First-principles data

When C15 Be₂Cu is calculated with r2SCAN + SOC (remark: not checked against measurements), the total Fermi surface area, summed over both spins is 22.9 Å⁻², the average Fermi velocity is 9.40 ×10⁵ m/s and the DOS at E_F is 0.140 states/(eV atom).
We ran r2SCAN + SOC on cubic InPdLi₂ [F4̄3m, #216] (remark: not checked against measurements) and found that its total Fermi surface area, summed over both spins is 33.7 Å⁻², its average Fermi velocity is 9.87 ×10⁵ m/s and its DOS at E_F is 0.355 states/(eV atom).
We ran r2SCAN on CsCl-type RhMg (remark: not checked against measurements) and found that its total Fermi surface area, summed over both spins is 39.6 Å⁻², its average Fermi velocity is 8.19 ×10⁵ m/s and its DOS at E_F is 0.449 states/(eV atom).
We ran TASK on SrCu2Si2 [I4/mmm] (remark: not checked against measurements) and found that its total Fermi surface area, summed over both spins is 24.4 Å⁻², its average Fermi velocity is 9.13 ×10⁵ m/s and its DOS at E_F is 0.290 states/(eV atom).
When orthorhombic Cu₃Ge (in the setting with a < b) is calculated with RPBE (remark: not checked against measurements), the total Fermi surface area, summed over both spins is 30.2 Å⁻², the average Fermi velocity is 8.95 ×10⁵ m/s and the DOS at E_F is 0.290 states/(eV atom).
When tetragonal Pd₂YSi₂ [I4/mmm, #139] is calculated with LAK (remark: not checked against measurements), the total Fermi surface area, summed over both spins is 27.1 Å⁻², the average Fermi velocity is 7.22 ×10⁵ m/s and the DOS at E_F is 0.410 states/(eV atom).
When cubic Ag₃Pt [Pm3̄m, #221] is calculated with r2SCAN (remark: not checked against measurements), the total Fermi surface area, summed over both spins is 29.2 Å⁻², the average Fermi velocity is 10.9 ×10⁵ m/s and the DOS at E_F is 0.311 states/(eV atom).
We ran LAK on Pt5AgSi [P4/mmm] (remark: not checked against measurements) and found that its total Fermi surface area, summed over both spins is 35.9 Å⁻², its average Fermi velocity is 6.34 ×10⁵ m/s and its DOS at E_F is 0.686 states/(eV atom).
When tetragonal MoTaN [P4/nmm, #129] is calculated with r2SCAN + SOC (remark: not checked against measurements; the lattice has imaginary phonons at 295 K in one or more functionals), the total Fermi surface area, summed over both spins is 22.2 Å⁻², the average Fermi velocity is 8.13 ×10⁵ m/s and the DOS at E_F is 0.219 states/(eV atom).
We ran RPBE on tetragonal Au₂Y [I4/mmm, #139] (remark: not checked against measurements) and found that its total Fermi surface area, summed over both spins is 19.0 Å⁻², its average Fermi velocity is 7.34 ×10⁵ m/s and its DOS at E_F is 0.388 states/(eV atom).
When half-Heusler SnAuMg is calculated with LAK (remark: not checked against measurements), the total Fermi surface area, summed over both spins is 25.7 Å⁻², the average Fermi velocity is 11.5 ×10⁵ m/s and the DOS at E_F is 0.328 states/(eV atom).
When α-Ti [P6₃/mmc, #194] is calculated with LAK (remark: not checked against measurements; the lattice has imaginary phonons at 295 K in one or more functionals), the total Fermi surface area, summed over both spins is 24.9 Å⁻², the average Fermi velocity is 3.87 ×10⁵ m/s and the DOS at E_F is 0.722 states/(eV atom).
When tetragonal InCuPt₂ [P4/mmm, #123] is calculated with RPBE (remark: not checked against measurements), the total Fermi surface area, summed over both spins is 19.0 Å⁻², the average Fermi velocity is 7.58 ×10⁵ m/s and the DOS at E_F is 0.285 states/(eV atom).
When L10 CdPd is calculated with r2SCAN + SOC (remark: not checked against measurements), the total Fermi surface area, summed over both spins is 25.7 Å⁻², the average Fermi velocity is 12.3 ×10⁵ m/s and the DOS at E_F is 0.233 states/(eV atom).
When tetragonal Ag₂SrGe₂ [I4/mmm, #139] is calculated with TASK (remark: not checked against measurements), the total Fermi surface area, summed over both spins is 19.2 Å⁻², the average Fermi velocity is 9.60 ×10⁵ m/s and the DOS at E_F is 0.277 states/(eV atom).
When orthorhombic NiMgGe [Pnma, #62] is calculated with TASK (remark: not checked against measurements), the total Fermi surface area, summed over both spins is 21.6 Å⁻², the average Fermi velocity is 6.28 ×10⁵ m/s and the DOS at E_F is 0.375 states/(eV atom).
When hexagonal PtLi [P6̄m2, #187] is calculated with r2SCAN (remark: not checked against measurements), the total Fermi surface area, summed over both spins is 31.4 Å⁻², the average Fermi velocity is 9.83 ×10⁵ m/s and the DOS at E_F is 0.284 states/(eV atom).
When B19 IrW is calculated with RPBE (remark: not checked against measurements), the total Fermi surface area, summed over both spins is 39.6 Å⁻², the average Fermi velocity is 6.43 ×10⁵ m/s and the DOS at E_F is 0.644 states/(eV atom).
When C15 Mo₂Zr [Fd3̄m, #227] is calculated with LAK (remark: not checked against measurements), the total Fermi surface area, summed over both spins is 24.9 Å⁻², the average Fermi velocity is 6.47 ×10⁵ m/s and the DOS at E_F is 0.487 states/(eV atom).
When tetragonal Os₂LuSi₂ [I4/mmm, #139] is calculated with HSE06 (remark: not checked against measurements), the total Fermi surface area, summed over both spins is 23.8 Å⁻², the average Fermi velocity is 5.91 ×10⁵ m/s and the DOS at E_F is 0.466 states/(eV atom).
We ran r2SCAN on Hf2Si [I4/mcm] (remark: not checked against measurements) and found that its total Fermi surface area, summed over both spins is 15.0 Å⁻², its average Fermi velocity is 5.38 ×10⁵ m/s and its DOS at E_F is 0.393 states/(eV atom).
We ran PBEsol on Ca2MgPd2 [Immm] (remark: not checked against measurements) and found that its total Fermi surface area, summed over both spins is 21.4 Å⁻², its average Fermi velocity is 7.25 ×10⁵ m/s and its DOS at E_F is 0.434 states/(eV atom).
We ran r2SCAN + SOC on LuIr3B2 [P6/mmm] (remark: not checked against measurements; the lattice has imaginary phonons at 295 K in one or more functionals) and found that its total Fermi surface area, summed over both spins is 18.4 Å⁻², its average Fermi velocity is 5.60 ×10⁵ m/s and its DOS at E_F is 0.312 states/(eV atom).
We ran PBEsol on C40 VSi₂ [P6₂22, #180] (remark: not checked against measurements) and found that its total Fermi surface area, summed over both spins is 18.9 Å⁻², its average Fermi velocity is 2.66 ×10⁵ m/s and its DOS at E_F is 0.750 states/(eV atom).